Calculated properties

crystal	symmetry	case	method	remark	result
Si(100)-(2×1):H with one H per dimer atom	-	reaction Mo(MeCp)(CO)2(NO) → Mo(MeCp)(CO)(NO)* + CO (Mo(MeCp)(CO)2(NO) = dicarbonyl(methylcyclopentadienyl)(nitrosyl)molybdenum), 1.18 nm² supercell	optB88-vdW//r2SCAN+rVV10	not checked against measurements	reaction energy with the products still adsorbed, referenced to the separated reactants 0.15 eV; reaction energy from the separated reactants to the separated products 0.32 eV; gaseous product desorption energy 0.17 eV
tetragonal rutile tin dioxide	-	point defect Ga_Sn, lowest-energy structure taken separately for each charge	DD-r2SCAN	the supercell may bias an open shell's anisotropy; not checked against measurements	rate of change of formation energy with (001) in-plane biaxial tensile strain at charge 0 29 meV/%; strain derivative of the defect formation energy under uniaxial tension along [100], charge state 0 6 meV/%
lutetium monosilicide (LuSi)	Cmcm	jump of one host Lu atom into a neighboring Lu vacancy, jump distance 3.43 Å, fractional displacement (0, -0.28, -0.5)	DFT-PBEsol	not checked against measurements	migration barrier 2.98 eV
L12 Cu3Au	Pm-3m	-	PBEsol + Boltzmann transport with electron-phonon scattering	the same calculation in r2SCAN missed its lab check on Hall coefficients for a constant mean free path	normal Hall coefficient at 295 K (low field, negative for n-type conduction) 0.612 ×10⁻¹⁰ m³/C; phonon-limited μH(295 K) 20 cm2/V·s
rutile germanium dioxide	-	point defect As_i, chemical potentials referenced to the elemental phases	DFT-HSE06	a lower state may be missing; not checked against measurements	defect formation energy at mid-gap 4.68 eV; thermodynamically stable charge state at EF = E_VBM + Eg/2 3 e; defect formation energy ΔHD,q (q = +3, EF = EV) -1.03 eV; defect formation energy ΔHD,q (q = +1, EF = EV) 5.14 eV
the reaction AlH3Cl* → AlH2Cl* + H* on W(110)	-	-	harmonic transition-state theory on optB88-vdW//rev-vdW-DF2	the same calculation in rev-vdW-DF2 missed its lab check on barriers	log10 of the forward rate coefficient in s⁻¹ at 200 °C 12.6; log10 of the forward rate coefficient in s⁻¹ at 300 °C 12.7; log10 of the forward rate coefficient in s⁻¹ at 400 °C 12.8; log10 of the reverse reaction rate per site in s⁻¹ at unit coverages and 300 °C 10.8
ε-ZrH2	I4/mmm	r2SCAN structure	r2SCAN+SOC + Boltzmann transport with a constant relaxation time	the same calculation in r2SCAN missed its lab check on Hall coefficients for a constant mean free path	295 K ordinary Hall coeff. (low field, B along a, − for electrons, + for holes) -4.65 ×10⁻¹⁰ m³/C; initial slope dρ_H/dB of the ordinary Hall resistivity at 295 K for B ∥ c (negative if electron-like) -12.7 ×10⁻¹⁰ m³/C; ordinary Hall effect (OHE) coefficient averaged over orientations at 295 K (weak field, negative for electrons) -7.33 ×10⁻¹⁰ m³/C
alpha-Al2O3	R-3c	interstitial Mo, charge 0, atom: Al with 6 O at 1.82 to 2.04 Å, 4.7 Å from the defect	r2SCAN ΔSCF	such values missed their lab check, which had only other elements	EB(Al 2p) − EB(Al 2p, perfect crystal) 0.32 eV; initial-state term of ΔEB(Al 2p) (defective minus perfect crystal) 0.35 eV; final-state relaxation contribution to the Al 2p BE shift from the perfect-lattice value -0.03 eV
adsorbed SiH3SiHSiH3 on Si-terminated NiSi2(111)	-	-	rev-vdW-DF2	-	Bader net charge Q_ads 0.05 e; work function change upon adsorption at one adsorbate per 1.15 nm² -0.09 eV; highest harmonic vibrational frequency of the adsorbate 2148 1/cm
the sublimation Ga2(C6H14NO)2(tBu)4(s) → Ga2(C6H14NO)2(tBu)4(g) (C6H14NO has SMILES CC(C)(C)NCC[O-])	-	molecular crystal, space group P21/c, 2 formula units per primitive cell	r2SCAN-D4//rev-vdW-DF2	the same calculation in rev-vdW-DF2 missed its lab check on differences between like compounds	ΔE_sub (static, no vibrations) 143.1 kJ mol⁻¹; sublimation enthalpy at 298 K, estimated as the static lattice energy magnitude minus 2RT 138.2 kJ mol⁻¹; static sublimation energy (D4 dispersion term only) 101.9 kJ mol⁻¹
a-SiO2 on a-InGaZnO4	-	O atom (bonded to 1 Si at 1.64 Å and 2 In at 2.15 to 2.23 Å; 3.2 Å from the defect's centre; 0.1 Å into the amorphous InGaZnO4 from the interface) at an O vacancy with added N (charge +3; spin moment 2 μB; 0.2 Å into the amorphous InGaZnO4 from the interface) in a stack	HSE06 ΔSCF	atoms' shifts narrowly missed their lab check; one small model of the interface; the mean of any spin-split line; includes a wider rearrangement of the stack; atoms move off their sites	O 1s chemical shift from the average binding energy in the bulk-like region of the amorphous InGaZnO4 in the absence of the defect 1.66 eV
tungsten disilicide (WSi2)	-	step along [1-11] on the (110) surface, C11b structure, unreconstructed, one layer high, from the vicinal (2 1 -1) surface with terraces 5.9 Å wide, third lowest-energy edge termination in PBEsol at midway chemical potentials, whose least coordinated atom is W with 5 neighbours, with 1 fewer Si atom per period than the crystal and its terraces would have	LDA on rescaled PBEsol geometries	such dipoles came out smaller than the few measured ones	step-induced dipole moment μ per edge repeat (μ > 0 lowers the work function) 0.367 D
amorphous InGaZnO4	-	O atom (bonded to 1 In, 1 Ga and 2 Zn; 3.94 Å from the defect) at an O vacancy holding one H (charge -1; as H on metal; the missing O was bonded to 1 In, 2 Ga and 1 Zn; nearest metals Ga at 2.0 Å, Zn at 2.0 Å, Ga at 2.2 Å, In at 2.4 Å and Zn at 3.3 Å)	DFT-r2SCAN	such values missed their lab check; a learned potential made the glass; it may ionize in a larger cell; metals trap two of the electrons, and in HSE06 such forms are almost never as stable as charge +1	C_Q (e²qQ/h) of ¹⁷O -1.91 MHz; electric field gradient asymmetry parameter 0.77
SiO2(101) surface (α-cristobalite) bearing 4.9 OH/nm² as single silanols	-	reaction O-Hf(NEt2)3* → O-Hf(NEt2)(NEtCHMe)* + HNEt2 (hydrogen transfer between ligands; following O-H* + Hf(NEt2)4 → O-Hf(NEt2)3* + HNEt2; the grafted Hf is bonded to one O and one OH of the surface), 1.63 nm² surface cell	transition-state theory on rev-vdW-DF2//r2SCAN+rVV10	not checked against measurements; the products lie above the transition state	base-10 logarithm of the barrier-crossing rate constant in s⁻¹ at 100 °C -5.3; base-10 logarithm of the barrier-crossing rate constant in s⁻¹ at 200 °C -1.4; base-10 logarithm of the barrier-crossing rate constant in s⁻¹ at 300 °C 1.1; base-10 logarithm of the barrier-crossing rate constant in s⁻¹ at 400 °C 2.9
the reaction Ti(N(CH3)2)(Cp)* → Ti(N(CH3)2)* + (Cp)* on Si/Ti-terminated C54-TiSi2(131) (axes a < b < c)	-	-	RPBE//rev-vdW-DF2	a much lower path may exist; the saddle is mainly another motion than the bond's breaking	Ea from the adsorbed reactant 1.97 eV
a 3-atom Pd cluster on Ta(110)	-	lowest form found, unreacted with the surface	r2SCAN+rVV10	this method missed its lab check; this method wrongly makes the bulk metal magnetic	formation energy per metal atom (reference: bulk metal) -1.05 eV
a 5-layer stack of H-MoTe2 in AbA BcB CaC AbA BcB stacking	-	sites lettered from the bottom, anions in capitals	rev-vdW-DF2 with spin-orbit coupling	not checked against measurements	K-point valence band edge referenced to the upper vacuum level -4.956 eV; proportion of the valence-band-edge state localised in layer 1 from the bottom 0.00 %; proportion of the valence-band-edge state localised in layer 2 from the bottom 0.00 %; proportion of the valence-band-edge state localised in layer 3 from the bottom 0.00 %; proportion of the valence-band-edge state localised in layer 4 from the bottom 2 %; proportion of the valence-band-edge state localised in layer 5 from the bottom 98 %
H/AlN(0001), with the reaction site excluded from the H coverage	-	reaction NH2* + H* → NH* + H2(g) (elimination from an adsorbed fragment; the group's H leaves with the other site's H) at two neighbouring top atoms (Al-NH2 and Al-H), θ_H = 0.75 ML, cell area 1.00 nm²	transition-state theory on ωB97M-V//r2SCAN+rVV10	not checked against measurements; the surface rearranged as it relaxed	base-10 logarithm of the barrier-crossing rate constant in s⁻¹ at 1100 °C 7.6; base-10 logarithm of the barrier-crossing rate constant in s⁻¹ at 1350 °C 8.4; base-10 logarithm of the barrier-crossing rate constant in s⁻¹ at 1600 °C 9.1
aqueous half-reaction [Mn(OH)4(H2O)2]⁻ + e⁻ ⇌ [Mn(OH)4]²⁻ + 2 H2O	-	-	r2SCAN-D4/SMD//B3LYP-D4 with 12 explicit outer waters	the method's mean absolute error on like measurements is 0.30 V	standard electrode potential relative to the standard hydrogen electrode (SHE) -0.74 V
amorphous In-Ga-Zn-O (In:Ga:Zn = 3:1:2)	-	Zn atom (bonded to 4 O; 3.37 Å from the defect) at interstitial H (charge -1; as H on metal; nearest metals Ga at 1.6 Å, Zn at 2.1 Å, In at 3.1 Å, Zn at 3.2 Å and In at 3.3 Å)	HSE06 on r2SCAN geometries	such values missed their lab check; a learned potential made the glass; usually not the lowest form at this charge; includes a lasting rearrangement of the glass	⁶⁷Zn quadrupolar coupling constant C_Q 13.5 MHz
ZnO	P63mc	inclusion of four cubically stacked layers on (0001), both faces together	LDA on r2SCAN geometries	not checked against measurements	planar fault energy 103 mJ/m²
the reaction SiFI3* → SiFI2* + I* on Ni/Si-terminated NiSi(111)	-	-	rev-vdW-DF2	-	d(Si–I) at the transition state for the bond being cleaved 2.58 Å; ν_imag of the transition state (magnitude, slab frozen) 12 1/cm; net charge on the adsorbate at the saddle point (Bader partitioning) -0.13 e; zero-point energy correction to the forward activation energy -0.02 eV
gallium arsenide (GaAs)	F-43m	Frank partial of interstitial type, Burgers vector 1/3⟨111⟩, line along ⟨110⟩, fault plane (111), core structure: 5/7 ring, with every atom fourfold, dipole array with cores 20 Å apart	DFT-r2SCAN	not checked against measurements; the cell has little or no gap, so it may not be converged	shortest Ga-As bond length at the As core 2.36 Å; maximum Ga–As bond length at the As core 2.61 Å; shortest As-As bond length at the As core 2.40 Å; max. As-As bond length, As core 2.71 Å
cubic BAs	F-43m	interstitial N, charge +1	DFT-HSE06	from a small supercell, whose images affect the defect strongly; rough, as an atom is too loosely held to be harmonic	bond-stretching force constant k between N and its nearest B neighbor 36.6 eV/Å²; N–As bond-stretching stiffness for each of the 2 As atoms closest to N 12.7 eV/Å²